Relaxed structures from a DFT study of interstitial Li at the As core of the 30° Shockley partial in BAs (F-43m)

They can include metastable forms and reference structures, such as a clean host or a free molecule. Learned potentials proposed many of the starting structures, and made any amorphous part.

The defect in the dipole's cell (As288B288Li, charge +1), relaxed in r2SCAN:
577
Lattice="18.0959 -16.6167 0.8433 17.1672 16.6167 -0.6945 0 0 13.5337" pbc="T T T"
As 10.556 7.954 -0.266
B 12.532 8.638 -0.168
B 24.259 8.634 -0.211
B 14.584 3.107 -0.057
As 14.533 5.178 -0.113
As 20.4 5.176 -0.093
B 16.488 5.866 -0.091
B 22.338 5.873 -0.138
As 16.468 7.937 -0.104
As 22.319 7.933 -0.147
B 18.423 8.623 -0.1
As 12.547 10.722 -0.147
As 18.426 10.694 -0.076
B 14.525 11.399 -0.085
B 20.378 11.379 -0.095
As 18.512 2.412 -0.02
B 20.446 3.108 -0.047
As 20.401 13.449 -0.039
As 14.571 13.474 -0.017
B 16.546 14.166 0.008
As 16.665 -0.353 0.087
B 12.801 0.332 0.077
B 18.594 0.341 0.067
B 22.654 -2.406 0.223
As 10.908 -0.389 0.153
B 10.939 -2.474 0.256
As 24.709 -5.848 0.379
B 9.051 -5.305 0.401
As 9.053 -3.286 0.397
As 26.688 -3.015 0.421
As 7.09 -5.941 0.499
B 26.683 -5.128 0.471
B 5.175 -2.479 0.61
As 5.224 -0.377 0.745
B 28.709 -2.373 0.774
B 3.341 0.35 0.83
As 34.771 -0.357 0.973
B 32.856 0.353 1.019
As 3.54 2.433 1.01
B 5.544 3.113 1.089
As 28.854 -0.295 1.155
As 5.591 5.192 1.157
B 29.114 3.184 1.295
As 29.138 5.232 1.323
B 7.576 5.861 1.317
B 25.252 5.91 1.443
B 9.567 8.665 1.389
As 9.651 2.364 1.496
As 27.181 2.521 1.487
As 11.569 5.173 1.494
As 23.322 5.191 1.541
As 13.52 7.947 1.54
As 25.24 7.957 1.451
As 21.436 2.42 1.645
B 11.611 3.094 1.563
B 23.361 3.126 1.583
As 17.474 5.174 1.61
B 13.534 5.869 1.557
B 19.42 5.863 1.599
As 19.398 7.93 1.587
B 15.486 8.63 1.583
B 21.345 8.618 1.557
As 15.496 10.705 1.608
As 21.342 10.679 1.576
B 17.459 11.392 1.626
As 8.094 -0.567 1.749
B 21.533 0.349 1.728
As 15.58 2.412 1.661
B 17.523 3.104 1.659
As 17.497 13.465 1.688
B 19.456 14.159 1.679
B 17.745 -13.473 1.847
As 13.751 -0.363 1.803
As 19.601 -0.349 1.761
As 25.398 -0.294 1.752
B 9.904 0.311 1.809
B 15.68 0.341 1.77
As 15.788 -14.173 1.855
As 17.793 -11.401 1.907
B 19.755 -10.71 1.925
As 19.775 -8.635 1.95
B 15.863 -7.944 1.946
As 15.849 -5.877 1.934
B 17.795 -5.183 1.922
As 11.915 -3.146 1.949
As 17.752 -3.113 1.873
B 13.839 -2.434 1.886
B 19.696 -2.42 1.87
B 13.912 -10.698 1.958
As 13.918 -8.637 1.976
B 21.739 -7.946 1.992
As 21.735 -5.868 1.973
B 11.945 -5.213 1.99
B 23.697 -5.169 2.035
As 23.666 -3.09 1.965
B 25.62 -2.357 2.021
As 25.694 -8.655 2.138
B 10.023 -7.983 2.078
As 10.016 -5.934 2.085
B 8.069 -2.573 2.079
As 27.679 -5.851 2.207
B 6.118 -5.259 2.214
B 27.167 0.569 2.174
As 6.129 -3.207 2.251
B 29.666 -5.191 2.376
B 6.346 0.313 2.413
As 29.706 -3.111 2.45
B 31.711 -2.44 2.526
As 2.381 -0.364 2.503
B 0.464 0.349 2.551
As 31.903 -0.355 2.696
B 30.027 0.349 2.776
As 6.553 2.383 2.767
As 30.079 2.453 2.928
As 8.581 5.143 3.046
B 28.168 5.921 3.036
B 8.574 3.033 3.083
B 26.208 3.285 3.139
As 26.207 5.288 3.132
B 10.558 5.859 3.148
As 10.557 7.957 3.115
B 22.345 5.871 3.245
As 22.322 7.933 3.236
B 12.532 8.64 3.216
B 24.267 8.623 3.172
As 12.545 10.726 3.239
As 12.628 2.401 3.302
As 24.326 2.457 3.278
B 14.58 3.104 3.327
B 20.453 3.106 3.335
As 14.531 5.177 3.268
As 20.405 5.175 3.29
B 16.487 5.865 3.291
As 16.468 7.937 3.278
B 18.423 8.624 3.283
As 18.429 10.695 3.305
B 14.522 11.4 3.303
B 20.383 11.382 3.286
As 20.415 13.454 3.34
B 18.615 0.342 3.445
B 24.361 0.367 3.391
As 18.518 2.413 3.362
As 14.565 13.476 3.374
B 16.539 14.167 3.397
As 18.696 -14.177 3.525
B 20.671 -13.476 3.549
As 16.683 -0.352 3.466
As 22.477 -0.336 3.459
B 12.744 0.332 3.481
B 14.846 -13.464 3.574
As 14.877 -11.396 3.629
As 20.727 -11.403 3.616
B 16.826 -10.705 3.609
As 16.839 -8.635 3.633
B 18.792 -7.944 3.636
As 18.781 -5.873 3.624
B 14.868 -5.19 3.626
B 20.735 -5.183 3.645
As 14.828 -3.122 3.579
As 20.693 -3.111 3.588
B 10.927 -2.463 3.643
B 16.762 -2.423 3.552
B 22.64 -2.406 3.61
As 10.814 -0.399 3.553
B 22.703 -10.718 3.675
As 11.004 -8.653 3.745
As 22.729 -8.634 3.699
B 12.943 -7.951 3.68
As 12.931 -5.891 3.67
B 24.702 -7.943 3.791
As 24.711 -5.848 3.759
B 9.027 -5.243 3.79
As 9.015 -3.176 3.788
As 26.702 -3.029 3.798
As 7.089 -5.937 3.882
B 26.689 -5.134 3.85
B 5.204 -2.484 3.989
B 27.229 0.565 3.998
B 28.737 -2.391 4.136
As 5.337 -0.398 4.097
B 3.411 0.339 4.183
As 34.747 -0.356 4.381
As 28.987 -0.318 4.416
B 32.827 0.352 4.432
As 3.55 2.427 4.38
B 5.545 3.111 4.444
As 5.594 5.192 4.529
B 29.133 3.192 4.646
As 27.213 2.513 4.717
As 29.144 5.237 4.696
B 7.574 5.873 4.675
B 9.568 8.669 4.771
As 9.641 2.345 4.859
B 11.608 3.086 4.946
As 11.572 5.169 4.872
As 23.32 5.193 4.933
B 13.537 5.865 4.939
B 25.25 5.913 4.856
As 13.521 7.945 4.921
As 25.239 7.959 4.853
B 21.343 8.615 4.94
As 25.525 -0.28 5.012
As 15.583 2.412 5.04
As 21.431 2.42 5.038
B 17.525 3.104 5.04
B 23.355 3.128 4.974
As 17.475 5.174 4.991
B 19.42 5.863 4.981
As 19.397 7.929 4.97
B 15.488 8.628 4.965
As 15.498 10.703 4.99
As 21.338 10.676 4.961
B 17.462 11.39 5.007
B 15.691 0.341 5.139
B 21.513 0.348 5.137
As 17.502 13.464 5.067
B 19.462 14.157 5.056
As 15.782 -14.173 5.246
B 17.742 -13.472 5.234
As 13.768 -0.362 5.166
As 19.59 -0.349 5.164
B 9.799 0.292 5.244
As 17.79 -11.4 5.292
B 13.916 -10.695 5.338
B 19.752 -10.707 5.306
As 19.774 -8.632 5.333
B 15.864 -7.943 5.329
As 15.849 -5.876 5.319
B 17.794 -5.184 5.307
As 11.919 -3.148 5.325
As 17.75 -3.114 5.258
As 23.679 -3.078 5.342
B 13.842 -2.434 5.263
B 19.693 -2.421 5.257
As 13.92 -8.635 5.359
B 21.739 -7.942 5.373
As 10.018 -5.937 5.449
As 21.738 -5.863 5.356
B 11.947 -5.214 5.368
B 23.704 -5.162 5.414
B 25.645 -2.344 5.384
As 25.694 -8.646 5.514
B 10.023 -7.984 5.45
B 8.043 -2.57 5.546
As 27.676 -5.846 5.593
B 6.113 -5.265 5.601
As 6.115 -3.217 5.65
B 29.66 -5.184 5.765
As 29.694 -3.1 5.846
B 31.692 -2.433 5.918
As 8.036 -0.567 5.907
As 2.41 -0.365 5.862
B 0.495 0.349 5.916
B 6.23 0.315 5.851
As 31.806 -0.341 6.11
As 6.51 2.377 6.138
B 29.856 0.383 6.198
As 30.03 2.465 6.318
B 8.597 3.03 6.424
As 8.604 5.191 6.392
B 28.174 5.908 6.417
B 26.269 3.115 6.51
As 26.242 5.198 6.508
B 10.581 5.87 6.529
As 10.563 7.965 6.497
B 22.338 5.873 6.629
As 22.319 7.933 6.62
B 12.538 8.642 6.598
B 24.258 8.633 6.555
As 12.55 10.725 6.619
B 24.512 0.38 6.739
As 12.638 2.402 6.682
As 18.512 2.412 6.747
As 24.349 2.439 6.653
B 14.586 3.107 6.709
B 20.446 3.108 6.72
As 14.534 5.179 6.652
As 20.4 5.176 6.674
B 16.489 5.866 6.675
As 16.468 7.937 6.662
B 18.423 8.623 6.667
As 18.426 10.693 6.69
B 14.527 11.4 6.682
B 20.378 11.378 6.671
As 20.399 13.448 6.727
As 14.572 13.475 6.75
As 22.559 -0.337 6.819
B 12.802 0.331 6.844
B 18.594 0.341 6.834
B 16.547 14.166 6.775
As 18.705 -14.177 6.904
B 20.679 -13.477 6.924
B 16.757 -2.424 6.937
As 10.91 -0.394 6.916
As 16.665 -0.353 6.854
B 14.824 -13.47 6.962
As 14.869 -11.399 7.014
As 20.724 -11.403 6.994
B 16.823 -10.708 6.994
B 22.697 -10.718 7.044
As 16.838 -8.636 7.017
B 18.793 -7.944 7.02
As 18.784 -5.872 7.007
B 14.864 -5.19 7.01
B 20.74 -5.18 7.028
As 14.822 -3.122 6.964
As 20.7 -3.107 6.969
B 10.94 -2.477 7.022
B 22.654 -2.406 6.99
As 10.998 -8.653 7.128
As 22.728 -8.632 7.08
B 12.94 -7.954 7.064
As 12.925 -5.892 7.055
As 24.709 -5.845 7.144
B 24.702 -7.943 7.172
B 9.051 -5.307 7.168
B 26.683 -5.127 7.236
As 9.054 -3.289 7.163
As 26.688 -3.014 7.188
As 7.09 -5.941 7.265
B 5.174 -2.485 7.375
B 28.709 -2.373 7.541
As 5.219 -0.385 7.509
B 3.338 0.344 7.596
As 34.772 -0.356 7.739
B 32.857 0.353 7.785
As 3.521 2.428 7.775
As 28.854 -0.295 7.922
B 5.512 3.093 7.856
As 5.553 5.219 7.923
B 29.114 3.184 8.062
Li 7.577 3.772 8.089
As 29.138 5.232 8.09
B 7.585 5.907 8.073
B 25.252 5.91 8.21
As 25.24 7.957 8.217
B 9.575 8.669 8.156
As 9.688 2.341 8.277
As 27.181 2.521 8.253
B 11.63 3.097 8.334
B 23.361 3.126 8.349
As 11.575 5.175 8.261
As 23.322 5.191 8.307
B 13.539 5.87 8.324
As 13.522 7.949 8.307
B 15.488 8.631 8.35
B 21.344 8.617 8.324
As 21.341 10.678 8.343
As 15.58 2.412 8.428
As 21.436 2.42 8.412
B 17.524 3.104 8.426
As 17.474 5.174 8.377
B 19.42 5.863 8.366
As 19.398 7.93 8.354
As 15.496 10.706 8.375
B 17.459 11.391 8.393
B 19.456 14.157 8.446
As 8.092 -0.575 8.514
As 19.601 -0.349 8.527
As 25.398 -0.294 8.519
B 15.68 0.341 8.537
B 21.533 0.349 8.495
As 17.497 13.465 8.455
As 15.789 -14.173 8.621
B 17.747 -13.473 8.612
As 17.752 -3.113 8.64
B 19.696 -2.42 8.637
As 13.751 -0.363 8.57
B 9.907 0.292 8.58
As 17.793 -11.401 8.674
B 13.912 -10.698 8.725
B 19.755 -10.709 8.691
As 13.918 -8.637 8.743
As 19.774 -8.634 8.716
B 15.863 -7.944 8.712
As 15.849 -5.877 8.701
As 21.735 -5.867 8.74
B 17.795 -5.184 8.689
As 11.915 -3.147 8.717
As 23.666 -3.09 8.732
B 13.839 -2.434 8.653
B 10.023 -7.983 8.845
B 21.738 -7.946 8.759
B 11.945 -5.213 8.757
B 23.698 -5.17 8.802
B 8.068 -2.579 8.846
B 25.62 -2.357 8.788
As 25.696 -8.63 8.903
As 10.016 -5.935 8.852
B 27.167 0.569 8.94
As 27.681 -5.847 8.974
B 6.118 -5.261 8.981
As 6.128 -3.209 9.019
B 29.668 -5.19 9.143
As 29.707 -3.11 9.217
B 6.334 0.277 9.185
B 31.711 -2.439 9.293
As 2.379 -0.366 9.272
B 0.463 0.348 9.318
As 31.904 -0.354 9.462
B 30.027 0.349 9.542
As 6.509 2.322 9.599
As 30.08 2.452 9.694
B 28.168 5.921 9.803
B 8.6 3.009 9.899
B 26.208 3.285 9.905
As 8.604 5.17 9.863
As 26.207 5.288 9.899
B 10.579 5.865 9.922
As 10.56 7.963 9.886
B 24.266 8.623 9.939
As 24.326 2.457 10.045
As 14.531 5.177 10.038
B 22.345 5.871 10.012
As 16.467 7.937 10.046
As 22.322 7.933 10.003
B 12.535 8.643 9.984
As 12.546 10.727 10.007
As 12.63 2.401 10.077
As 18.518 2.413 10.129
B 14.581 3.104 10.096
B 20.453 3.106 10.102
As 20.405 5.175 10.057
B 16.487 5.865 10.059
B 18.423 8.623 10.05
As 18.428 10.694 10.073
B 14.523 11.401 10.07
B 20.382 11.38 10.054
As 14.565 13.476 10.141
As 20.413 13.45 10.108
As 16.683 -0.352 10.234
As 22.477 -0.337 10.226
B 12.745 0.331 10.248
B 18.615 0.342 10.212
B 24.362 0.367 10.158
B 16.539 14.167 10.165
As 18.695 -14.177 10.294
B 14.847 -13.464 10.341
B 20.67 -13.476 10.324
As 14.828 -3.122 10.346
B 16.762 -2.423 10.319
As 10.815 -0.4 10.328
As 14.878 -11.396 10.396
As 20.722 -11.402 10.387
B 16.827 -10.705 10.377
As 16.839 -8.635 10.4
B 12.943 -7.951 10.447
B 18.793 -7.945 10.404
As 12.931 -5.891 10.438
As 18.782 -5.873 10.391
B 14.868 -5.19 10.392
B 20.736 -5.183 10.412
As 20.693 -3.112 10.355
B 10.926 -2.464 10.411
B 22.64 -2.406 10.377
B 22.696 -10.713 10.461
As 11.004 -8.653 10.512
As 22.727 -8.63 10.47
As 24.711 -5.848 10.529
B 24.702 -7.945 10.567
B 9.027 -5.243 10.558
B 26.69 -5.134 10.619
As 9.015 -3.177 10.558
As 26.702 -3.029 10.565
As 7.089 -5.938 10.65
B 5.201 -2.493 10.76
B 27.229 0.564 10.764
B 28.737 -2.391 10.903
As 5.329 -0.411 10.879
B 3.407 0.337 10.953
As 34.747 -0.356 11.149
As 28.987 -0.318 11.183
B 32.826 0.352 11.199
As 3.542 2.424 11.159
B 5.535 3.106 11.255
As 5.593 5.189 11.307
B 29.133 3.192 11.412
As 27.213 2.513 11.484
As 29.144 5.237 11.463
B 7.573 5.865 11.485
B 9.567 8.667 11.544
B 25.25 5.913 11.622
As 25.239 7.959 11.621
As 9.635 2.351 11.675
B 11.605 3.086 11.719
B 23.355 3.128 11.741
As 11.569 5.168 11.653
As 23.32 5.193 11.7
B 13.535 5.865 11.71
B 19.42 5.863 11.748
As 13.52 7.944 11.691
As 19.397 7.929 11.737
B 15.487 8.628 11.733
B 21.343 8.615 11.707
As 21.338 10.676 11.729
As 25.525 -0.28 11.779
As 15.584 2.412 11.809
As 21.432 2.42 11.805
B 17.526 3.104 11.808
As 17.474 5.174 11.759
As 15.498 10.703 11.758
B 17.462 11.39 11.775
As 17.502 13.463 11.835
B 19.462 14.157 11.825
As 13.768 -0.362 11.935
As 19.59 -0.349 11.93
B 15.691 0.341 11.906
B 21.513 0.348 11.904
As 15.781 -14.173 12.013
B 17.741 -13.472 12.004
As 17.75 -3.114 12.025
B 13.842 -2.434 12.03
B 19.693 -2.421 12.024
B 9.796 0.293 12.015
As 17.79 -11.4 12.06
B 13.916 -10.695 12.104
B 19.752 -10.707 12.08
As 13.92 -8.635 12.126
As 19.774 -8.632 12.101
B 15.864 -7.943 12.096
B 21.739 -7.942 12.146
As 15.849 -5.876 12.085
As 21.738 -5.863 12.124
B 11.947 -5.214 12.135
B 17.794 -5.184 12.074
As 11.919 -3.147 12.093
As 23.68 -3.078 12.11
B 10.023 -7.984 12.217
As 10.017 -5.936 12.216
B 23.705 -5.163 12.184
B 25.645 -2.344 12.152
As 25.693 -8.651 12.293
B 8.042 -2.567 12.314
As 27.675 -5.848 12.362
B 6.113 -5.266 12.37
As 6.115 -3.219 12.42
B 29.66 -5.185 12.533
As 29.694 -3.1 12.613
As 2.409 -0.366 12.634
B 6.231 0.329 12.622
B 31.692 -2.433 12.685
As 8.033 -0.564 12.68
B 0.494 0.349 12.684
As 31.805 -0.342 12.877
As 6.524 2.392 12.944
B 29.856 0.383 12.965
As 30.03 2.465 13.084
As 8.575 5.144 13.215
B 28.173 5.908 13.184
B 8.563 3.037 13.252
B 26.269 3.115 13.277
As 26.242 5.198 13.275
B 10.555 5.857 13.303
As 24.349 2.439 13.42
B 24.512 0.38 13.506
As 12.635 2.403 13.454
As 22.559 -0.337 13.586
As 18.705 -14.177 13.674
B 14.823 -13.47 13.729
B 20.676 -13.478 13.702
As 14.822 -3.122 13.731
As 20.7 -3.106 13.736
B 16.757 -2.424 13.704
As 14.869 -11.399 13.781
As 20.73 -11.404 13.766
B 16.822 -10.707 13.761
B 22.706 -10.723 13.831
As 16.838 -8.636 13.783
B 12.94 -7.954 13.83
B 18.792 -7.944 13.788
As 12.925 -5.892 13.822
As 18.783 -5.871 13.774
B 14.864 -5.19 13.777
B 20.739 -5.18 13.795
As 10.998 -8.653 13.895
As 22.73 -8.637 13.851
B 24.702 -7.945 13.948
